Mg$_3$Au$_2$Al$_5$ [C2/m] was studied in DFT (r2SCAN), where its ΔE$_f$ equals -0.31 eV/atom.
Nb$_2$N$_3$ [Pnma] was studied in DFT (r2SCAN), where its magnetic moment equals 0.00 μB per atom.
Within DFT-PBEsol, Li2Co2Rh2Ga5 [Cmcm] is found to have a G of 50 GPa and a tensile modulus of 133 GPa.
Within DFT (r2SCAN), SrCuAsF7 [Pc] is found to have a magnetic moment of 0.00 μB per atom.
Within DFT (r2SCAN), the (111) face of Co$_3$Ni$_4$Pt [Pmmm] is found to have a work function Φ of 4.62 eV.
Zn$_3$MoO$_6$ [P31m] was studied in DFT (r2SCAN), where its calculated minimum direct band gap equals 2.10 eV.
AlTiN [P3m1] was studied in DFT (r2SCAN), where its ΔE$_f$ equals -1.33 eV/atom.
Mn$_3$IrCu$_8$Te$_2$ [R$\bar{3}$m] was studied in DFT (r2SCAN), where its mean atomic volume equals 18.6 Å^3/atom.
CuRhTiO4 [P4122] was studied in r²SCAN+U, where its ΔE$_f$ equals -1.85 eV/atom.
ScMnAu4 [P4/mmm] (double counting: fixed, bands: r2scan, kelvin: 600) was studied in r²SCAN+DMFT at 600 K with a fixed double counting, where its proportion of states on the magnetic ions at the poorer edge of the DMFT band gap, defined as 0 if the gap is absent or set by a broad band equals 0.00 % and its DMFT average long-lived local moment per Mn atom equals 3.81 μB.
Within DFT (r2SCAN), V$_4$MnFe$_2$ [Cmmm] is found to have a mean atomic volume of 12.9 Å^3/atom.
Experimentally, As2Se3 (amorphous) has a bulk modulus of 14.37 GPa (298 K, adiabatic). As$_2$Se$_3$ [C2/m] was studied in DFT (r2SCAN), where its bulk modulus equals 19 GPa.
Within DFT (r2SCAN), LiMgSc$_5$V$_2$N$_8$ [P2/m] is found to have a mean atomic volume of 10.5 Å^3/atom.
Within DFT (r2SCAN), Sc2WN4 [Pbam] is found to have a ΔE$_f$ of -1.35 eV/atom.
NbVTe$_4$ [P$\bar{3}$m1] was studied in DFT (r2SCAN), where its ΔE$_f$ equals -0.48 eV/atom.
Within DFT (r2SCAN), the (101) face of ZrNb$_3$Mn$_8$ [Cm] is found to have a surface formation energy of 2.32 J/m².
Within r²SCAN+U, MnV$_4$O$_5$ [Cmc2$_1$] is found to have a magnetic moment of 0.00 μB per atom.
Within r²SCAN+U, ZnCoO2 [P3m1] is found to have a G of 38 GPa and a tensile modulus of 104 GPa.
Within DFT (r2SCAN), MnFe$_2$Pd [I$\bar{4}$m2] is found to have a ΔE$_f$ of -0.02 eV/atom.
MgMo3Co4Ge4 [I-42m] was studied in r²SCAN+rVV10, where its G equals 100 GPa and its tensile modulus equals 256 GPa.
Y3NiO6 [P2/m] was studied in r²SCAN+U, where its calculated minimum direct band gap equals 1.53 eV.
SO [I4] was studied in r²SCAN+rVV10, where its magnetic moment equals 0.00 μB per atom.
WNi$_3$Cu$_2$ [C2/m] was studied in DFT (r2SCAN), where its crystallographic density D$_x$ equals 11.65 g cm⁻³, its decomposition energy (negative if stable) equals 120 meV/atom, its cohesion energy equals 4.88 eV/atom and its DOS(E$_F$) equals 0.52 per eV per atom.
AuCrF$_7$ [C2/c] was studied in r²SCAN+U+rVV10, where its ΔE$_f$ equals -1.91 eV/atom.